Calculated properties

With transition-state theory on rev-vdW-DF2//r2SCAN+rVV10 (no better than guessing on published processes), we obtain for the initial uptake of bis(tert-butylimido)bis(dimethylamido)molybdenum after the inhibitor butanal (100 Pa; a full layer wherever it stays) on bare TiN(100) versus amorphous Al2O3 with 7.2 OH per nm² (precursor pressure at the surface 10 Pa) (remark: this method missed its lab check on sticking probabilities; first steps on ideal surfaces, not a film's selectivity; one patch of a glass that a learned potential made; the slab has a lower form; this approach missed its lab check on selectivity; uptake on Al2O3 is rough; uptake on TiN(100) is rough) a log10(rate on TiN(100) / rate on Al2O3) at 150 °C of -62.6.